First-principles data

Compound; Case; Theory; Remark; Result
H-free amorphous silicon oxycarbide with 9 at.% C (Si42C10O64 model); reaction Si-O + HBr → Si-Br + H-O of one molecule with one Si-O bond, at one 1.65 Å bond picked for a low transition state, with the attacked Si bonded to 3 O and 1 C, and the leaving O to 2 Si at an angle of 92° to the bond; PBE0-D3(BJ) on r2SCAN+rVV10 geometries; "barely checked against measurements; the glass is a bond-switching model; probably about 0.2 eV too low, to judge by coupled cluster on molecules; the highest of 2 saddles"; "energy of the transition state with respect to the separated reactants (free molecule and glass) -0.04 eV; activation energy E_a from the lowest-energy pre-reaction state at the bond 0.52 eV"
TiN(111) capped by a complete O layer occupying the sites the next N layer would take, one O in three bearing H; band of the antisymmetric Ti-O stretch of O bonded to Si and three Ti (2 modes per cell) at the reacting site after the step O-H* + SiMe3(NMe2) → O-SiMe3* + HNMe2, 0.9 nm² cell; DFT-PBEsol; "not checked against measurements; an idealized termination; the product may have lower forms; less sure, as it couples to atoms that were held"; out-of-plane IR intensity per cell 0.0 km/mol